Ag2Al [#8]
functional: DFT-r2SCAN
shortest Ag–Al bond length: 2.72 Å

Gd2FeSbO7 [#74]
functional: r2SCAN+U
magnetic moment per atom: 0.00 Bohr magnetons per atom

LaCuAs [P63/mmc]
functional: DFT-r2SCAN
mean interband ε″ (800–2500 nm): 5.6

Ba3Cu2Au4 [#12]
functional: DFT-r2SCAN
interband contribution to ε2 at 3 eV: 6.6
interband contribution to ε2 at 5 eV: 4.5